Crystal & Space group & Method & Result \\
\hline
Cs₂OsO₄Cl₂ & R3m & r2SCAN+rVV10 & formation enthalpy -1.56 eV atom⁻¹ \\
SiOCl₂ & C2/m & r2SCAN+D4 & formation enthalpy -1.88 eV atom⁻¹ \\
Mg₂ZrBr₆ & P3m1 & r2SCAN+rVV10 & formation enthalpy -1.62 eV atom⁻¹ \\
TlNiCl₃ & P6₃/mmc & r2SCAN+U & maximum magnetic moment on an individual atom 1.66 μ_B; μ_0M_s 0.00 T; energetic preference for ferromagnetism over the lowest-lying alternative ordering -7 meV per magnetic atom \\
BaInSn & Pnma & r2SCAN & mean atomic volume 35.1 Å3/atom \\
CoVO3 & R-3 & r2SCAN+rVV10 & ρ 5.37 g/cm³; energy relative to competing phases 18 meV/atom; E_coh per atom 5.79 eV atom⁻¹ \\
MgMnMoO₄ & Imm2 & r2SCAN & formation enthalpy -2.29 eV atom⁻¹ \\
LaIr₂P & P4/nmm & r2SCAN & total magnetic moment per atom 0.00 μB per atom \\
Lu2SnTe4 & C2/c & r2SCAN+rVV10 & total magnetic moment per atom 0.00 μB per atom \\
CsCd₂PCl₂ & P4̄m2 & r2SCAN & computed band-gap energy 1.82 eV \\
K₂Na₂PdH₄ & Cmcm & HSE06 & computed band-gap energy 0.87 eV \\
CrSnF₄ & I4/mcm & r2SCAN+U & ρ 4.64 g/cm³; energy relative to competing phases 131 meV/atom \\